Calculated properties

vdW-DF2 run on silver aluminum gallium oxide Ag₂AlGaO₄ [#12] (remark: doubtful) finished: orientationally averaged effective hole mass (harmonic average) = 2.191 m₀
DFT (r2SCAN) run on MgTiCl6 [P3] finished: orientationally averaged effective hole mass (harmonic average) = 1.853 m₀, E − E(R3̄ ordering) = 23.16 meV/atom
DFT-PBEsol run on titanium platinum indium antimonide Ti₂Pt₂InSb [#122] finished: orientationally averaged effective hole mass (harmonic average) = 0.787 m₀
DFT-PBEsol run on lead strontium calcium selenide Pb₂SrCaSe₄ [#10] finished: orientationally averaged effective hole mass (harmonic average) = 0.289 m₀
MS2 run on HfMnIrGe [F-43m] finished: orientationally averaged effective hole mass (harmonic average) = 0.317 m₀
rVV10 run on C₆H₁₈BGaO [#14], P = 1 GPa finished: orientationally averaged effective hole mass (harmonic average) = 3.677 m₀
DFT (LDA) run on tin monoxide [#29], +3% uniaxial deformation along [100] finished: orientationally averaged effective hole mass (harmonic average) = 0.936 m₀, E(ε) − E(0) = 1.993 meV/atom, uniaxial normal stress (compression negative) = 1.508 GPa
vdW-DF2 run on Ruddlesden-Popper Ba2ZrO4 [I4/mmm] (remark: doubtful) finished: orientationally averaged effective hole mass (harmonic average) = 1.796 m₀